amorphous In-Zn oxide (In:Zn = 1:3), O atom (bonded to 1 In and 3 Zn; 2.91 Å from the defect) at an O vacancy with one H 3.4 Å away (charge -1; as H on metal; the missing O was bonded to 3 In and 1 Zn; the metals nearest to the vacant site are In at 1.7 Å, Zn at 2.0 Å, Zn at 2.2 Å, Zn at 2.7 Å and Zn at 3.0 Å)
functional: r2SCAN
remark: such values missed their lab check; a learned potential made the glass; it may ionize in a larger cell; metals trap two of the electrons, and in HSE06 such forms are almost never as stable as charge +1; the sign means little, as η is near 1
nuclear quadrupole coupling constant C_Q of ¹⁷O: -2.39 MHz
EFG tensor asymmetry: 0.99

added Ca atom in a-ZrO2, charge +2, mean over cells' lowest sites
functional: r2SCAN
remark: a learned potential made the glass
Ca Bader charge: 1.56 e
net spin moment: 0.0 μB

GaAlAs2 (space group P-4m2) in which Te replaces 3.12% of the As atoms (6.8×10²⁰ cm⁻³), ordered alloy, periodic array of neutral dopants, at the undoped r2SCAN lattice, no spin-orbit coupling
functional: LAK on r2SCAN geometries
remark: not checked against measurements
height of the zone-center valley above the bottom of the conduction band in the pure host: 0.143 eV
Γ-valley energy relative to the conduction band edge (doped minus undoped): -0.009 eV
Γ→M conduction valley energy at fraction 0.94 relative to the conduction band edge (undoped host): 0.248 eV
shift on doping of the conduction valley located 0.94 of the way from Γ to M relative to the conduction band minimum: -0.013 eV

gas-phase ligand-exchange intermediate (reactants ReF6 + BH3, products ReHF5 + BH2F), doublet, with both the old and the new bonds
functional: r2SCAN-D4//ωB97X-D3(BJ)
remark: not checked against measurements; strong spin-orbit coupling is left out
298 K enthalpy referenced to the isolated reactants: -58.8 kJ/mol

magnesium oxide (MgO) (Fm-3m), complex of a N substitutional on O and a Li substitutional on Mg, charge -1, spin 1/2, about C4v symmetry, nucleus: O with 6 Mg at 2.09 to 2.15 Å, 2.97 Å from the atom with the most spin, mean of 4 alike
functional: HSE06
¹⁷O A-tensor eigenvalue of smallest magnitude: -1.73 MHz
intermediate-magnitude principal value of the ¹⁷O hyperfine tensor: -1.73 MHz
principal component of A(¹⁷O) with the largest absolute value: -10.7 MHz
core spin-polarisation contribution to A_iso(¹⁷O): 2.21 MHz

threefold-coordinated Si atom with one dangling bond and three Si neighbours, near the interface between Si2N2O and Si(001), 1.0 Å into the Si from interface 2, total charge 0, reaction: Si• + H2O → Si-OH + H
functional: LC-ωPBE
remark: one path at one site in one model; the bonds that change differ from those named; the released atom ends up bonded, not free; not checked against measurements
Ea,rev: 1.59 eV

the aqueous cleavage of the Ge-O bond of Ge(OH)-OGeOH (a cluster model of GeO) by HF with H3O⁺, 3 further explicit waters, etchant at 1 mol/L, its parts already together, associative path
functional: PBE0-D3(BJ)/SMD//B3LYP-D4
remark: this method missed its lab check; the change with temperature is unreliable
per-bond log10 TST rate (rate in s⁻¹) for 1 M preassociated etchant at T = 80 °C: 8.4

polar Pca2₁ phase of HfO2 with 6.25 cat.% Gd and compensating vacancies on 1.56% of O sites, clamped to the polar phase's (111) plane at -1% biaxial strain, in its own lowest orientation, one quasi-random Hf30Gd2O63 cell
functional: LDA
remark: not checked against measurements
min(apc, bpc, cpc): 4.979 Å
length of the middle pseudocubic axis: 5.022 Å
longest pseudocubic lattice parameter: 5.172 Å

ordered Hf0.5Zr0.5O2 (Pc), complex of an Y substitutional on Zr and a Ga substitutional on Hf, an ordered alloy, in its lowest form at each charge
functional: HSE06
remark: not checked against measurements
relaxation volume ΔV_rel of the 0 charge state: 8.6 Å³
rate of change of formation energy with (001) in-plane biaxial tensile strain at charge 0: -125 meV/%
formation energy change per unit tensile strain under [100] uniaxial stress, defect charge 0: 3 meV/%

gaseous GeHI3, name: triiodogermane
functional: G0W0@ωB97X-D3(BJ)//ωB97X-D3(BJ)
BE of occupied level 1 (levels counted from the highest, degeneracies grouped): 9.7 eV
BE of occupied level 2 (levels counted from the highest, degeneracies grouped): 9.9 eV
BE of occupied level 3 (levels counted from the highest, degeneracies grouped): 10.2 eV
BE of occupied level 4 (levels counted from the highest, degeneracies grouped): 10.4 eV
BE of occupied level 5 (levels counted from the highest, degeneracies grouped): 12.2 eV
BE of occupied level 6 (levels counted from the highest, degeneracies grouped): 13.2 eV

unsaturated bond on a Ga atom bonded to three As atoms, close to the interface of HfO2 on GaAs(110), 1.0 Å into the GaAs from interface 2, the lower (110) face of GaAs against HfO2, total charge 0, reaction: Ga• + H2O → Ga-OH + H
functional: RPBE
remark: one path at one site in one model; the released atom ends up bonded, not free; the reactants have a lower arrangement; not checked against measurements
forward barrier height: 0.32 eV
reaction energy ΔEr (EFS − EIS): -0.26 eV

amorphous In-Ga-Zn-O (In:Ga:Zn = 3:2:1), O atom (bonded to 2 In and 1 Ga at 1.90 to 2.16 Å), defect-free, quenched sample 4
functional: r2SCAN with semicore states
remark: such values missed their lab check; a learned potential made the glass
nuclear quadrupole coupling constant C_Q of ¹⁷O: 3.88 MHz

second transition state for Y–O bond cleavage in the Y2O3 cluster model YCl2(H2O)-OY(OH)2(H2O) by HF and H3O⁺ in aqueous solution, 3 further explicit waters, etchant at 1 mol/L, its parts already together, a path on which the metal first binds the new group; at this point: Y-O breaks
functional: B3LYP-D4/C-PCM
imaginary frequency magnitude: 120 cm^-1

Al2O3 on In0.5Ga0.5As(001) (cation-term.), In atom (bonded to 2 O at 2.14 to 2.21 Å and 2 As at 2.57 to 2.61 Å; 3.1 Å from the defect's centre; 0.6 Å into the In0.5Ga0.5As from the interface) at an O vacancy (charge 0; at the interface) in a stack
functional: PBEsol ΔSCF on HSE06 geometries
remark: atoms' shifts narrowly missed their lab check; one small model of the interface; the alloy is an ordered stand-in; includes a wider rearrangement of the stack; its carriers may lie in a trap of the stack's own; atoms move off their sites
XPS binding-energy shift of In 3d from the same atom's defect-free value: 0.23 eV
contribution of initial-state effects to the indium 3d XPS shift compared with the same atom without the defect: 0.26 eV
In 3d chemical shift due to final-state effects, relative to the same atom in the defect-free system: -0.03 eV

pristine Si0.5Ge0.5(100) with buckled dimers in a p(2×2) arrangement, C atom (in C9H17HfN2; bonded to H, 2 C and Hf; one of 5 alike) of reacted HfCp(NMe2)3 (split into C9H17HfN2 (on Ge) and C2H6N (on Si)), coverage 0.82 per nm²
functional: PBEsol ΔSCF on r2SCAN+rVV10 geometries
remark: not checked against measurements; one random arrangement of the alloy; other products may be lower
C 1s core-level shift with respect to C bound to H, 2 C and Hf in gas-phase CpHf(NMe2)3: -0.21 eV

non-crystalline In-Ga oxide of metal composition In:Ga = 1:1, O atom (neighbours Ga at 1.83 Å (which has 3 O), In at 2.10 Å (6 O), In at 2.45 Å (6 O); 2.99 Å from the defect) at an O vacancy (charge +1; the missing O was bonded to 1 In and 2 Ga; nearest metals Ga at 1.6 Å, In at 2.1 Å, Ga at 2.8 Å, In at 3.4 Å and Ga at 3.5 Å)
functional: r2SCAN
remark: not checked against measurements; a learned potential made the glass
isotropic component of the ¹⁷O hyperfine tensor: -32.4 MHz
principal ¹⁷O HFCC (smallest in magnitude): -16.5 MHz
¹⁷O hyperfine principal value (intermediate in magnitude): -17.2 MHz
principal value of A(¹⁷O) with the largest magnitude: -63.6 MHz

layered hexagonal (held flat) Al0.67Sc0.33N with Zn on 4.17% of the cation sites and Hf on 4.17% of the cation sites, stress-free, one quasi-random Al28Sc16Hf2Zn2N48 cell
functional: r2SCAN
remark: not checked against measurements
E − Ewz: 66.0 meV per formula unit

osmium (Os) (P6_3/mmc), substitutional Rh
functional: RPBE on r2SCAN geometries
remark: not checked against measurements
dissolution energy of Rh, referenced to bulk Rh: 0.13 eV

bond cleavage in N2O* to yield N2* and O* on Mo(110) with an acetylacetonate adlayer of 2.3 ligands nm⁻², 1.75 nm² cell, acac: acetylacetonate
functional: harmonic transition-state theory on rev-vdW-DF2
remark: this method missed its lab check on clean surfaces' barriers; the layer rearranges into a higher form than its reference, and a lower one may exist; an adsorbed state may be short-lived; it may split as it lands; the layer has a lower arrangement that the search missed
log10(kf/s⁻¹) at 200 °C: 12.9
log10(kf/s⁻¹) at 300 °C: 12.9
log10(kf/s⁻¹) at 400 °C: 13.0

Pb-substituted In2O3 (Ia-3, 3.12% of In atoms replaced, dopant density 9.5×10²⁰ cm⁻³), periodic array of neutral dopants, site beside 6 O, at the undoped r2SCAN lattice, site symmetry 2, no spin-orbit coupling
functional: r2SCAN
remark: not checked against measurements
calculated Eg (undoped host): 1.647 eV

adsorbed Cu monomer on N-modified Pt(111) (¼ ML N)
functional: r2SCAN+rVV10
remark: the program warned about an electronic state; the added element's arrangement is assumed
nearest-neighbor N distance at the lowest-energy site: 1.92 Å
adsorption height at the most stable site, measured from the clean surface's topmost atom: 0.82 Å
Bader charge q in the most favorable site: 0.59 e
adatom local spin magnetic moment, magnitude, by Hirshfeld analysis at the energetically most favorable site: 0.00 μB

cubic Y2O3 (Ia-3), Fe on Y's site, charge +1, spin 2, on the Y site with 6 O at a mean 2.28 Å, about Ci symmetry, nucleus: Y with 6 O at 2.23 to 2.43 Å, 3.47 Å from the atom with the most spin, mean of 2 alike
functional: DD-PBE0 on HSE06 geometries
remark: hardly checked against measurements for such a metal; the isotropic part lacks core polarization
⁸⁹Y isotropic hyperfine coupling constant: -0.86 MHz
anisotropic ⁸⁹Y hyperfine parameter b (A∥ = a + 2b): -0.15 MHz

SiH3CH3* → SiH2CH3* + H* on Ta-precovered, Si-terminated TaSi2(10-12) (17.7 Ta/nm²), 1.53 nm² cell
functional: RPBE//rev-vdW-DF2
remark: the layer has a lower arrangement that the search missed; further bonds break past the saddle
saddle-point energy with respect to the gaseous reactant: -1.91 eV
transition-state destabilization relative to the clean surface, both energies referenced to the gas (positive = less stable): -1.91 eV

the gas-phase oxidative addition IrCp + HCl → IrHCpCl
functional: ωB97X-D3(BJ)
entropy of reaction at 298 K and 1 bar: -166.1 J/(mol K)
ZPE contribution to the enthalpy of reaction: 13.0 kJ/mol

GaF3(01-12) at its fivefold site, reaction Ga* + 3 F* + 3 CF3COOH(g) → Ga vacancy + Ga(CF3COO)3(g) + 3 HF(g) at a top Ga atom (originally bonded to 5 F), 2.01 nm² cell
functional: HSE06-D3(BJ)//r2SCAN+rVV10
remark: r2SCAN+rVV10 missed its lab check on which materials etch
net reaction energy per atom removed: 3.80 eV

niobium segregated at the Ru(0001)∥O-terminated α-quartz SiO2(0001) coincidence interface, one solute atom per 0.82 nm², matched at 13:4 surface cells, rotated by 13.9°, SiO2 strained by -0.9% and -0.9%
functional: r2SCAN
remark: not checked against measurements; an idealized interface, with no sites tried inside the SiO2; may depend strongly on the coverage; the fracture surfaces are metastable; the bare oxygen-rich face may have a lower form
fracture-surface segregation energy of a solute in Ru, from a bulk substitutional site to the Ru fracture surface, negative if bound: -0.47 eV

aluminum (Al) (Fm-3m), Mn-Ti pair (Mn on Al's site and Ti on Al's site), 108-site supercell
functional: RPBE on rescaled r2SCAN geometries
remark: the same calculation in r2SCAN missed its lab check on indium's pairs in Cu and Ag; may not be converged with the k-mesh
maximum binding energy among the configurations examined (attraction positive): 0.049 eV

gaseous CoCp(C2Me2), name: (2-butyne)(cyclopentadienyl)cobalt
functional: ωB97X-D3(BJ)
remark: a ground state's spin is unsure
Co partial atomic charge (Hirshfeld): 0.19 e
Hirshfeld charge of the cyclopentadienyl ligand: -0.16 e
Hirshfeld charge on the 2-butyne ligand: -0.03 e
Hirshfeld spin population on the Co atom: 1.94
Cp spin population (Hirshfeld): 0.13
Hirshfeld spin population on the 2-butyne ligand: -0.07

wurtzite cadmium sulfide (P6_3mc), Li interstitial
functional: HSE06
remark: a lower state may be missing; this method missed its lab check
highest stable charge state: 1 e
lower limit of the stable charge states: 0.00 e

RuSi (Pm-3m), Br trapped at a vacancy of Si, Br next to 8 Ru and 6 Si, including the vacancy's formation, Br taken from Br2 gas, removed Si referred to the pure element
functional: r2SCAN
remark: not checked against measurements
dissolution energy neglecting zero-point vibrations: 5.32 eV
heat of solution with zero-point correction: 5.34 eV

non-crystalline Ga-Zn oxide of metal composition Ga:Zn = 1:1, O atom (bonded to 2 Ga and 1 Zn; 3.21 Å from the defect) at an O vacancy holding one H (charge +1; as H on metal; the missing O was bonded to 2 Ga and 1 Zn; nearest metals Zn at 1.9 Å, Ga at 2.0 Å, Ga at 3.1 Å, Zn at 3.3 Å and Zn at 3.5 Å)
functional: r2SCAN
remark: such values missed their lab check; a learned potential made the glass
nuclear quadrupole coupling constant C_Q of ¹⁷O: 5.70 MHz
EFG tensor asymmetry: 0.46

wet chemical oxidation of the Zn-Te bond in ZnTe (cluster model Zn(OH)(H2O)2-TeH) by aqueous Br2, 3 further explicit waters, etchant at 1 mol/L, multistep oxidation
functional: ωB97M-V/SMD//B3LYP-D4
remark: this method missed its lab check; the metal has fewer neighbors than in many solids, so may react far more easily than its film; the metal may hold too few waters; ωB97M-V's barriers on metals are below measured ones
ΔG‡ component at 25 °C from the electronic energy in vacuum: -161.0 kJ/mol
ΔΔG‡_solv (continuum model, 25 °C): 97.6 kJ/mol
ΔZPVE term in ΔG‡ (25 °C): 11.3 kJ/mol
thermal enthalpy component of the free energy barrier at 25 °C: -7.6 kJ/mol
−TΔS‡ at 25 °C: 74.9 kJ/mol